Computed values

r²SCAN predicts that Bi3YLi6 (P-3m1, No. 164) has a crystallographic density Dx of 5.83 g/cm³, a ΔE vs. competing phases of 62 meV/atom and a cohesive energy of 2.72 eV atom⁻¹.